[rVV10] triclinic C20H28O4 (P-1) (remark: doubtful: the cell isn't fully relaxed): me* = 1.15 m0
[GLLB-SC] rhombohedral Hf2PtSe6 (R-3): me* = 0.62 m0